First-principles data

Formula; Symmetry; Method; Shear modulus of elasticity [GPa]; Young's modulus [GPa]
U2Ge3Si3; #47; DFT-r2SCAN; 75; 181
RuZn; P-6m2; DFT-r2SCAN; 82; 215
SnSi2Te6; #15; r2SCAN+rVV10; 12; 30
Mg2NbN3; Cmc21; DFT-r2SCAN; 52; 137
HgCuAgGeSe4; #82; r2SCAN+rVV10; 17; 47
Ir8YSr3; #115; DFT-r2SCAN; 62; 165
VCaF5; #15; DFT-r2SCAN; 33.1; 87.4
manganochromite (manganese chromite); -; r2SCAN+U+rVV10; 70; 186
TiW2; Fmmm; DFT-r2SCAN; 86; 230
CoCu2SiO5; #15; r2SCAN+U; 46; 124
Au3Pt; #166; DFT-r2SCAN; 32; 90
In2AsP; P-4m2; DFT-r2SCAN; 31; 81
TbLi3P2; #164; DFT-r2SCAN; 57; 132
Pt2AgSe2S2; #10; r2SCAN+rVV10; 30; 81
TaTi2La2RbO10; #99; DFT-r2SCAN; 34; 92
HfAs; P213; DFT-r2SCAN; 80; 202
Ag3Pd6Te; #10; DFT-r2SCAN; 34; 95
AlGaO3; #33; r2SCAN+rVV10; 93; 244
zinc metagermanate (ZnGeO3); #62; r2SCAN+rVV10; 120; 308
In2TeS5; P1; r2SCAN+rVV10; 10; 27
Au3Pd2Ba3; #63; DFT-PBEsol; 16; 44
ilmenite-type VCuO3; #148; DFT-r2SCAN; 38; 106
TaNaN2; #122; DFT-r2SCAN; 38; 97
YVO8Se2; #14; DFT-r2SCAN; 20; 50
Ti2Ge; #189; r2SCAN+rVV10; 83; 209
Ru3Sr2O8; #12; DFT-r2SCAN; 30; 85
Zn4MgS5; #156; DFT-r2SCAN; 31; 81
Mo4Ta; #87; DFT-r2SCAN; 118; 308
CuMn2Sr2As2O2; #119; DFT-r2SCAN; 56; 137
B2 MnNi; Pm-3m; DFT-r2SCAN; 70; 183
Ti4VN4; I4/m; DFT-r2SCAN; 155; 378
Ba3MgTa2O9; P-3m1; DFT-r2SCAN; 91; 225